First-principles data

When orthorhombic F3Sb in #63 is calculated with GW (G0W0@HSE06), the theoretical lowest direct band-gap energy E_dir is 6.706 eV.
When rhombohedral ordered In0.2Ga0.4Al0.4Sb in #160 is calculated with PET-OMat-S (machine-learned potential), the mean atomic volume is 31.4 Å³ per atom.
When cubic AuGa7 in #225 is calculated with HSE12, the DOS within ~0.2 eV of E_F is 0.263 states/eV per atom.
We ran WC on tetragonal BaPdSi2Sn in #107 and found that its DOS within ~0.2 eV of E_F is 0.369 states/eV per atom.
We ran r2SCAN meta-GGA on PtPdAgSb in F-43m and found that its theoretical bandgap energy is 0.00 eV.
When orthorhombic ordered NbAs0.125P0.875 in #35 (under 12 GPa) is calculated with N12, the mean atomic volume is 14.6 Å³ per atom.
We ran DFT (PBEsol) on alpha-rhombohedral B ((0001) plane strained biaxially by -1.2%) (remark: without LO-TO splitting) and found that its highest optical phonon frequency at Γ is 1195 cm^-1.
When rhombohedral ordered Sn0.5Ge0.5S0.5Se0.5 in #160 ((0001)-plane biaxial strain: +4.5%, cell clamped out of plane) is calculated with r²SCAN0, the theoretical lowest direct band-gap energy E_dir is 1.610 eV.